According to DFT-HSE06, the (110) surface of Co3Ni2Si5 (P4/mmm) (5.9 Å film) has a work function of 5.02 eV.
According to DFT-PBEsol, the (11-20) surface of RhTeS2 (R-3m) (7.1 Å film) has a work function of 4.99 eV.
According to DFT-PBEsol, the (10-11) face of rhombohedral Ni<sub>6</sub>Fe (R-3, rhombohedral) (8.2 Å film) has a work function of 4.65 eV.
According to DFT-r2SCAN, the (010) surface of NbCo2B2 (Cmc21) (9.5 Å film) has a work function of 4.42 eV.
According to DFT-r2SCAN, the (10-10) face of trigonal In<sub>2</sub>AuNi (P-3m1, trigonal) (10.8 Å film) has a work function of 4.01 eV.
At the DFT (LDA) level, the (311) face of Cu3Au-type Ir<sub>3</sub>Ta (7.0 Å film) shows a work function of 4.49 eV.
According to BEEF-vdW, a (001) thin film of Al<sub>2</sub>CoY (about 14 Å thick, with Ga for the outermost Al) has a work function of 4.35 eV.
At the vdW-DF2 level, the (101) face of tetragonal Cu<sub>4</sub>Ni (I4/mmm, tetragonal) (9.9 Å film) shows a work function of 4.99 eV.
According to DFT-PBEsol, the (10-10) surface of CoNiGe (P-62m) (17.1 Å film) (remark: doubtful) has a work function of 4.97 eV.
According to DFT-HSE06, the (110) face of tetragonal Pd<sub>2</sub>Pt<sub>3</sub> (I4/mmm, tetragonal) (5.8 Å film) has a work function of 5.50 eV.
At the TM level, the (110) face of cubic AlNiPdRh (F-43m, cubic) (4.2 Å film) shows a work function of 4.86 eV.
At the BLYP level, the (101) face of tetragonal RuV<sub>8</sub> (I4/mmm, tetragonal) (11.2 Å film) shows a work function of 2.94 eV.
At the DFT-PBEsol level, the (110) face of orthorhombic PtCoFe<sub>2</sub>B<sub>2</sub> (Fmm2, orthorhombic) (5.5 Å film) shows a work function of 4.78 eV.
At the r2SCAN+SOC level, the (100) face of monoclinic GaPtLa<sub>2</sub> (P2<sub>1</sub>/m, monoclinic) (17.1 Å film) shows a work function of 3.16 eV.
At the DFT-r2SCAN level, the (101) face of tetragonal Au<sub>3</sub>Pd<sub>4</sub>Ti<sub>4</sub> (I4/mmm, tetragonal) (9.9 Å film) shows a work function of 3.90 eV.
At the DFT-HSE06 level, the (100) face of monoclinic W<sub>5</sub>Ta (C2/m, monoclinic) (4.8 Å film) shows a work function of 4.01 eV.
At the DFT-PBEsol level, the (110) face of tetragonal GaCa<sub>5</sub> (P4/mmm, tetragonal) (10.6 Å film) shows a work function of 2.89 eV.
According to DFT-HSE06, the (110) face of monoclinic SnCu<sub>2</sub>Pd<sub>2</sub> (C2/m, monoclinic) (10.1 Å film) has a work function of 4.37 eV.
According to DFT-HSE06, the (001) face of orthorhombic Rh<sub>3</sub>Sr<sub>2</sub>Sb<sub>4</sub> (Fmmm, orthorhombic) (13.3 Å film) has a work function of 3.61 eV.
At the HSE03 level, the (0001) face of trigonal Au<sub>6</sub>GeBi<sub>2</sub> (P-3m1, trigonal) (5.8 Å film) shows a work function of 4.77 eV.
At the DFT-PBEsol level, a (110) thin film of TiZrMg<sub>2</sub> (about 8 Å thick, with Li for the outermost Mg) (remark: doubtful: the cells may be in different spin or electronic states, so their differences needn't come from the stated change) shows a work function of 3.28 eV.
At the DFT-HSE06 level, the (001) surface of Pd2Ni2Zn3 (R-3m) (12.0 Å film) shows a work function of 4.63 eV.
At the EV93 level, the (11-20) face of rhombohedral Ni<sub>2</sub>PtCo<sub>4</sub> (R3m, rhombohedral) (5.1 Å film) shows a work function of 3.97 eV.
At the DFT-HSE06 level, the (100) face of tetragonal AlRh<sub>3</sub> (I4/mmm, tetragonal) (3.8 Å film) shows a work function of 4.88 eV.